Formula; Space group; Case; Method; Remark; Principal ¹⁸³W hyperfine value (smallest in size) [MHz]; Principal ¹⁸³W hyperfine value (middle in size) [MHz]; Principal ¹⁸³W hyperfine value (largest in size) [MHz]
monoclinic HfO2; P21/c; Sc on Hf's site next to W on Hf's site, charge -1, spin 1, about C1 symmetry, nucleus: W with 7 O at 1.99 to 2.21 Å, part of the defect and with the most spin; DFT-HSE06; "transition-metal guests' couplings missed their lab check; much of the isotropic part may be the PAW potential's error; the PAW potential made test molecules' isotropic parts too large; the orbital term is left out, and may be large; the isotropic part lacks core polarization; in a test radical the isotropic part was over 25% off the all-electron value"; -157; -178; -198
zinc-blende SiGe; -; W in an interstitial position, an ordered alloy, charge +1, spin 1/2, about C3v symmetry, nucleus: W with 4 Si at 2.44 to 2.52 Å and 6 Ge at 2.79 to 2.87 Å, part of the defect and with the most spin; DFT-HSE06; "transition-metal guests' couplings missed their lab check; sensitive to the k-mesh; much of the isotropic part may be the PAW potential's error; the PAW potential made test molecules' isotropic parts too large; rough, as it's sensitive to the k-mesh; the orbital term is left out, and may be large; the isotropic part lacks core polarization; in a test radical the isotropic part was over 25% off the all-electron value"; -17.0; -45.2; -45.2
hexagonal gallium nitride; -; W substituting for Ga, charge +1, spin 1, about C3v symmetry, nucleus: W with 4 N at 1.98 to 2.03 Å, part of the defect and with the most spin; DFT-HSE06; "transition-metal guests' couplings missed their lab check; much of the isotropic part may be the PAW potential's error; the PAW potential made test molecules' isotropic parts too large; the orbital term is left out, and may be large; the isotropic part lacks core polarization; in a test radical the isotropic part was over 25% off the all-electron value"; -111; -127; -127